DFT results

Q: What does r2SCAN+rVV10 give for initially bare CoSi2(111), ending in a Si-Co-Si trilayer, after adsorbing 0.9 F per nm² (surface unit cell of 1.10 nm²) (remark: from a provisional projection)?
A: The mean ICOHP of the intact back bonds to Co before the modification (surface Si bonded to 1 F of the added atoms) is -2.43 eV and the mean ICOHP of the intact back bonds to Co after the modification (surface Si bonded to 1 F of the added atoms) is -2.19 eV.